Simulation summary

compound	system	method	remark	result
the reaction SiClCH3* → CH3* + SiCl* on Mo/Si-terminated tetragonal MoSi2(110)	-	r²SCAN+rVV10//rev-vdW-DF2	not checked against measurements	ΔE$_r$ (each adsorbed species calculated separately) 0.58 eV
RuH$_2$* → RuH* + H* on Al/Ru-terminated RuAl(110)	-	rev-vdW-DF2	this method puts whole depositions too far uphill	ΔE$_r$ (each adsorbed species calculated separately) -0.21 eV
reaction MoCp(CO)(NO)* → MoCp(NO)* + CO* on Mo(111)	-	optB88-vdW//rev-vdW-DF2	this method puts whole depositions too far uphill	ΔE$_r$ (each adsorbed species calculated separately) 0.23 eV
amorphous phase of Ta$_2$O$_5$	reaction Ta-O + H2S → Ta-SH + H-O of one molecule with one Ta-O bond, attack at the Ta of one TaO6 unit, 1.9 Å bond taken as typical, leaving O shared by 2 Ta with a bridging angle of 141°	r²SCAN+rVV10	this method missed its lab check on reaction energies; a learned potential made the glass; other bonds change too; the search is unsure in glasses with a metal; the attacked bond doesn't fully break	overall reaction energy from the free gas molecule and guest-free glass to the product (negative if downhill) 1.60 eV
(001)-(2×1) surface of Ge, clean away from the reaction site	reaction SbH2* → SbH* + H* (decomposition of an adsorbed fragment; the group's H moves to a surface Ge atom that is bonded to its site, and its Sb atom bonds to a surface Ge atom that is bonded to its site) at neighbouring atoms of two dimers in one row (Ge-SbH2 and Ge-H), 2.56 nm² slab cell	HSE06-D3(BJ)//r²SCAN+rVV10	not checked against measurements	ΔE to the best-site product found -0.48 eV
splitting of chemisorbed Al(C$_2$H$_5$)F into adsorbed Al(C$_2$H$_5$) and a fluorine adatom on Al-terminated Ni$_2$Al$_3$(10$\bar{1}$1)	-	optB88-vdW//rev-vdW-DF2	this method puts whole depositions too far uphill	ΔE$_r$ (each adsorbed species calculated separately) -0.29 eV
surface reaction BHN(C(CH$_3$)(NCH$_3$))(CH$_3$)(ads) → Me-amd(ads) + BH(ads) on Co(0001)	Me-amd: N,N'-dimethylacetamidinate	rev-vdW-DF2	not checked against measurements	ΔE$_r$ (each adsorbed species calculated separately) 0.62 eV
cleavage of a bond to H in SiHN(C(CH$_3$)(NCH$_3$))(CH$_3$)* forming SiN(C(CH$_3$)(NCH$_3$))(CH$_3$)* and H* on CoSi$_2$(110) terminated by a mixed Co/Si layer	-	RPBE//rev-vdW-DF2	not checked against measurements	ΔE$_r$ (each adsorbed species calculated separately) -0.90 eV